Simulation summary

Within harmonic transition-state theory on RPBE//rev-vdW-DF2, the reaction CoCp2* → Co(cyclo[CCHCHCHCH])(Cp)* + H* on Co/Si-terminated CoSi(100) precovered with 6.4 Cl per nm² (1.56 nm² cell) (remark: includes a transfer of charge that depends on the cell, and is probably overstated; may be too fast, as any rise to the separated fragments isn't counted) is found to have a log10(k_1/s⁻¹), forward step, T = 200 °C of -4.8, a log10(k_1/s⁻¹), forward step, T = 300 °C of -1.8 and a log10(k_1/s⁻¹), forward step, T = 400 °C of 0.3.